Simulation summary

Q: What does DFT-r2SCAN give for SnNb2O6 [C2/c]?
A: The ⟨γ⟩_Wulff is 0.62 J/m^2, the percentage of total facet area from the dominant form in the equilibrium morphology is 38 %, the flatness of the equilibrium crystal shape is 1.48, the elongation of the equilibrium crystal shape is 1.16, the equilibrium crystal shape (ECS) sphericity Ψ is 0.88 and the formation energy of a 5 nm nanoparticle is -2.518 eV atom⁻¹.

Q: What does r²SCAN+rVV10 give for GeS₃₆Sc₅Ta₁₈ [#149]?
A: The ⟨γ⟩_Wulff is 0.63 J/m^2, the percentage of total facet area from the dominant form in the equilibrium morphology is 74 %, the flatness of the equilibrium crystal shape is 5.31, the elongation of the equilibrium crystal shape is 1, the equilibrium crystal shape (ECS) sphericity Ψ is 0.59 and the formation energy of a 5 nm nanoparticle is -1.340 eV atom⁻¹.

Task: estimate the DFT-r2SCAN result for Sc3SbTe [P4/nmm].
Answer: ⟨γ⟩_Wulff 0.48 J/m^2, percentage of total facet area from the dominant form in the equilibrium morphology 57 %, flatness of the equilibrium crystal shape 2.84, elongation of the equilibrium crystal shape 1, equilibrium crystal shape (ECS) sphericity Ψ 0.74 and formation energy of a 5 nm nanoparticle -0.941 eV atom⁻¹

Task: estimate the r²SCAN+rVV10 result for Ca₂GeS₃ [#164].
Answer: ⟨γ⟩_Wulff 0.43 J/m^2, percentage of total facet area from the dominant form in the equilibrium morphology 47 %, flatness of the equilibrium crystal shape 1.77, elongation of the equilibrium crystal shape 1, equilibrium crystal shape (ECS) sphericity Ψ 0.83 and formation energy of a 5 nm nanoparticle -1.584 eV atom⁻¹

Task: estimate the r²SCAN+rVV10 result for Cs₄PtSn₉ [#129].
Answer: ⟨γ⟩_Wulff 0.17 J/m^2, flatness of the equilibrium crystal shape 1 and elongation of the equilibrium crystal shape 1.4

Q: What does DFT-r2SCAN give for GaO₄V [#152] (remark: with most of the surface rearranged)?
A: The ⟨γ⟩_Wulff is 0.74 J/m^2, the percentage of total facet area from the dominant form in the equilibrium morphology is 68 %, the flatness of the equilibrium crystal shape is 1, the elongation of the equilibrium crystal shape is 1.04, the equilibrium crystal shape (ECS) sphericity Ψ is 0.90 and the formation energy of a 5 nm nanoparticle is -2.215 eV atom⁻¹.

Task: estimate the r²SCAN+rVV10 result for CsCuS₃Si [#12].
Answer: ⟨γ⟩_Wulff 0.24 J/m^2, percentage of total facet area from the dominant form in the equilibrium morphology 51 %, flatness of the equilibrium crystal shape 1.01, elongation of the equilibrium crystal shape 2.48, equilibrium crystal shape (ECS) sphericity Ψ 0.81 and formation energy of a 5 nm nanoparticle -0.866 eV atom⁻¹

Q: What does DFT-r2SCAN give for Eu₂LiS₄Y [#62]?
A: The ⟨γ⟩_Wulff is 0.51 J/m^2, the percentage of total facet area from the dominant form in the equilibrium morphology is 66 %, the flatness of the equilibrium crystal shape is 1.01, the elongation of the equilibrium crystal shape is 1.03, the equilibrium crystal shape (ECS) sphericity Ψ is 0.82 and the formation energy of a 5 nm nanoparticle is -2.142 eV atom⁻¹.

Q: What does DFT-r2SCAN give for ScGe [Cmcm]?
A: The ⟨γ⟩_Wulff is 1.09 J/m^2, the percentage of total facet area from the dominant form in the equilibrium morphology is 70 %, the flatness of the equilibrium crystal shape is 1.07, the elongation of the equilibrium crystal shape is 1.03, the equilibrium crystal shape (ECS) sphericity Ψ is 0.87 and the formation energy of a 5 nm nanoparticle is -0.717 eV atom⁻¹.

Q: What does DFT-r2SCAN give for LuNi₃ [#221] (remark: with most of the surface rearranged)?
A: The ⟨γ⟩_Wulff is 1.70 J/m^2, the percentage of total facet area from the dominant form in the equilibrium morphology is 60 %, the flatness of the equilibrium crystal shape is 1, the elongation of the equilibrium crystal shape is 1, the equilibrium crystal shape (ECS) sphericity Ψ is 0.98 and the formation energy of a 5 nm nanoparticle is -0.099 eV atom⁻¹.

Task: estimate the DFT-r2SCAN result for AsB₇O₁₂ [#14] (remark: with most of the surface rearranged).
Answer: ⟨γ⟩_Wulff 0.24 J/m^2, percentage of total facet area from the dominant form in the equilibrium morphology 62 %, flatness of the equilibrium crystal shape 2.6, elongation of the equilibrium crystal shape 1.93, equilibrium crystal shape (ECS) sphericity Ψ 0.64 and formation energy of a 5 nm nanoparticle -2.313 eV atom⁻¹

Q: What does DFT-r2SCAN give for BaC3F [P-3m1]?
A: The ⟨γ⟩_Wulff is 0.70 J/m^2, the percentage of total facet area from the dominant form in the equilibrium morphology is 62 %, the flatness of the equilibrium crystal shape is 3.8, the elongation of the equilibrium crystal shape is 1, the equilibrium crystal shape (ECS) sphericity Ψ is 0.71 and the formation energy of a 5 nm nanoparticle is -1.206 eV atom⁻¹.

Q: What does DFT-r2SCAN give for Al₂GaZr [#123]?
A: The ⟨γ⟩_Wulff is 0.91 J/m^2, the percentage of total facet area from the dominant form in the equilibrium morphology is 97 %, the flatness of the equilibrium crystal shape is 1.02, the elongation of the equilibrium crystal shape is 1, the equilibrium crystal shape (ECS) sphericity Ψ is 0.86 and the formation energy of a 5 nm nanoparticle is -0.355 eV atom⁻¹.

Q: What does DFT-r2SCAN give for AlGeSe₃SiZr₃ [#31]?
A: The ⟨γ⟩_Wulff is 0.60 J/m^2, the percentage of total facet area from the dominant form in the equilibrium morphology is 68 %, the flatness of the equilibrium crystal shape is 4.43, the elongation of the equilibrium crystal shape is 1.02, the equilibrium crystal shape (ECS) sphericity Ψ is 0.65 and the formation energy of a 5 nm nanoparticle is -1.017 eV atom⁻¹.

Q: What does DFT-r2SCAN give for GeNa₅O₄₈P₁₂Sb₅Sr [#10]?
A: The ⟨γ⟩_Wulff is 0.82 J/m^2, the flatness of the equilibrium crystal shape is 1.26, the elongation of the equilibrium crystal shape is 1.25 and the formation energy of a 5 nm nanoparticle is -2.105 eV atom⁻¹.

Task: estimate the r²SCAN+rVV10 result for CsHf25C20Sb10 [C2/m].
Answer: ⟨γ⟩_Wulff 0.45 J/m^2 and percentage of total facet area from the dominant form in the equilibrium morphology 84 %

Task: estimate the DFT-r2SCAN result for Hf₆N₂Po [#20].
Answer: ⟨γ⟩_Wulff 0.59 J/m^2, percentage of total facet area from the dominant form in the equilibrium morphology 78 %, flatness of the equilibrium crystal shape 6.3, elongation of the equilibrium crystal shape 1.04, equilibrium crystal shape (ECS) sphericity Ψ 0.54 and formation energy of a 5 nm nanoparticle -0.802 eV atom⁻¹

Q: What does r²SCAN+U give for K₂NiO₃ [#62]?
A: The ⟨γ⟩_Wulff is 0.32 J/m^2, the percentage of total facet area from the dominant form in the equilibrium morphology is 84 %, the flatness of the equilibrium crystal shape is 1.38 and the formation energy of a 5 nm nanoparticle is -1.154 eV atom⁻¹.

Q: What does DFT-r2SCAN give for B₃O₆Y [#194]?
A: The ⟨γ⟩_Wulff is 0.58 J/m^2, the percentage of total facet area from the dominant form in the equilibrium morphology is 74 %, the flatness of the equilibrium crystal shape is 2.3, the elongation of the equilibrium crystal shape is 1, the equilibrium crystal shape (ECS) sphericity Ψ is 0.80 and the formation energy of a 5 nm nanoparticle is -2.791 eV atom⁻¹.

Task: estimate the DFT-r2SCAN result for Cu₂Ni₄PbV [#119].
Answer: ⟨γ⟩_Wulff 0.62 J/m^2, percentage of total facet area from the dominant form in the equilibrium morphology 77 %, flatness of the equilibrium crystal shape 6.37, elongation of the equilibrium crystal shape 1, equilibrium crystal shape (ECS) sphericity Ψ 0.56 and formation energy of a 5 nm nanoparticle 0.060 eV atom⁻¹

Q: What does r²SCAN+rVV10 give for Cs2Mg25Te26 [P-4m2]?
A: The ⟨γ⟩_Wulff is 0.29 J/m^2, the percentage of total facet area from the dominant form in the equilibrium morphology is 57 %, the flatness of the equilibrium crystal shape is 2.71, the elongation of the equilibrium crystal shape is 1, the equilibrium crystal shape (ECS) sphericity Ψ is 0.72 and the formation energy of a 5 nm nanoparticle is -0.933 eV atom⁻¹.

Task: estimate the DFT-r2SCAN result for Ru₃Th [#63].
Answer: ⟨γ⟩_Wulff 1.41 J/m^2, percentage of total facet area from the dominant form in the equilibrium morphology 49 %, flatness of the equilibrium crystal shape 2.36, elongation of the equilibrium crystal shape 1.01, equilibrium crystal shape (ECS) sphericity Ψ 0.83 and formation energy of a 5 nm nanoparticle 0.094 eV atom⁻¹

Q: What does DFT-r2SCAN give for Zr3TlC2Sb [P3m1]?
A: The ⟨γ⟩_Wulff is 0.67 J/m^2, the percentage of total facet area from the dominant form in the equilibrium morphology is 63 %, the flatness of the equilibrium crystal shape is 3.65, the elongation of the equilibrium crystal shape is 1 and the formation energy of a 5 nm nanoparticle is -0.596 eV atom⁻¹.

Task: estimate the r²SCAN+rVV10 result for Rb6C32Te9 [Pmm2].
Answer: ⟨γ⟩_Wulff 0.32 J/m^2, percentage of total facet area from the dominant form in the equilibrium morphology 82 %, flatness of the equilibrium crystal shape 10.55, elongation of the equilibrium crystal shape 1.02 and equilibrium crystal shape (ECS) sphericity Ψ 0.43

Task: estimate the DFT-r2SCAN result for HfNa₈O₁₈Si₆ [#166].
Answer: ⟨γ⟩_Wulff 1.17 J/m^2, flatness of the equilibrium crystal shape 1.57, elongation of the equilibrium crystal shape 1 and formation energy of a 5 nm nanoparticle -2.658 eV atom⁻¹

Q: What does r²SCAN+rVV10 give for Ca₂LaN₂ [#166]?
A: The ⟨γ⟩_Wulff is 0.68 J/m^2, the flatness of the equilibrium crystal shape is 1.46, the elongation of the equilibrium crystal shape is 1 and the formation energy of a 5 nm nanoparticle is -1.042 eV atom⁻¹.

Task: estimate the DFT-r2SCAN result for NTi₂Zn₂ [#164].
Answer: ⟨γ⟩_Wulff 1.51 J/m^2, percentage of total facet area from the dominant form in the equilibrium morphology 46 %, flatness of the equilibrium crystal shape 1.12, elongation of the equilibrium crystal shape 1, equilibrium crystal shape (ECS) sphericity Ψ 0.88 and formation energy of a 5 nm nanoparticle -0.766 eV atom⁻¹

Task: estimate the r²SCAN+rVV10 result for S₄Se₃Ta₁₇ [#12].
Answer: ⟨γ⟩_Wulff 0.76 J/m^2, percentage of total facet area from the dominant form in the equilibrium morphology 73 %, flatness of the equilibrium crystal shape 5.25, elongation of the equilibrium crystal shape 1.08, equilibrium crystal shape (ECS) sphericity Ψ 0.58 and formation energy of a 5 nm nanoparticle -0.346 eV atom⁻¹

Task: estimate the DFT-r2SCAN result for InSb₈Si₂₄ [#164].
Answer: ⟨γ⟩_Wulff 0.18 J/m^2, percentage of total facet area from the dominant form in the equilibrium morphology 82 %, flatness of the equilibrium crystal shape 8.71, elongation of the equilibrium crystal shape 1 and equilibrium crystal shape (ECS) sphericity Ψ 0.47

Task: estimate the DFT-r2SCAN result for FeIr₅La₄ [#12].
Answer: ⟨γ⟩_Wulff 1.28 J/m^2, percentage of total facet area from the dominant form in the equilibrium morphology 15 %, flatness of the equilibrium crystal shape 1.18, elongation of the equilibrium crystal shape 1, equilibrium crystal shape (ECS) sphericity Ψ 0.96 and formation energy of a 5 nm nanoparticle -0.456 eV atom⁻¹

Task: estimate the DFT-r2SCAN result for Ba₂NiO₆Pt [#11].
Answer: ⟨γ⟩_Wulff 0.78 J/m^2, percentage of total facet area from the dominant form in the equilibrium morphology 48 %, flatness of the equilibrium crystal shape 1.01, elongation of the equilibrium crystal shape 2.8, equilibrium crystal shape (ECS) sphericity Ψ 0.81 and formation energy of a 5 nm nanoparticle -1.736 eV atom⁻¹

Q: What does DFT-r2SCAN give for Ge₂N₈Ti₉ [#194]?
A: The ⟨γ⟩_Wulff is 1.68 J/m^2, the percentage of total facet area from the dominant form in the equilibrium morphology is 55 %, the flatness of the equilibrium crystal shape is 1.97, the elongation of the equilibrium crystal shape is 1, the equilibrium crystal shape (ECS) sphericity Ψ is 0.84 and the formation energy of a 5 nm nanoparticle is -1.520 eV atom⁻¹.